First-principles data

- GeBi4Te7 in P-3m1, +0.5% biaxial strain in the (0001) plane: rev-vdW-DF2 theoretical electronic band gap 0.37 eV; vs experiment: unstrained GeBi4Te7 (P-3m1): band gap = 0.21 eV (electrical resistivity)
- BaFeCO2 in P4/mmm, no. 123: LAK theoretical electronic band gap 0.00 eV